formula; symmetry; system; functional; remark; Q_Bader(Ar), q = +2 [e]
rutile magnesium fluoride; P42/mnm, No. 136; Ar interstitial (Ar_i); r²SCAN; this charge state isn't settled; 0.39